Computed values

Gd3NbO7 (P-1) by r²SCAN → mean Bader basin volume (Gd) 14.6 Å³, mean Bader basin volume (Nb) 8.9 Å³, mean Bader basin volume (O) 14.1 Å³
Gd₂Co₂I (P6̄m2) by r²SCAN → mean Bader basin volume (Gd) 20.1 Å³, mean Bader basin volume (Co) 19.4 Å³, mean Bader basin volume (I) 40.4 Å³